Simulation summary

compound & method & valence band lineup (CeO$_{2}$ measured from Sb$_{2}$Te$_{3}$) [eV] & conduction band lineup (CeO$_{2}$ measured from Sb$_{2}$Te$_{3}$) [eV] \\
\hline
Fm-3m CeO2(111) on R-3m Sb2Te3(0001) & r²SCAN+rVV10 with HSE06 band edges & -2.61 & 0.659 \\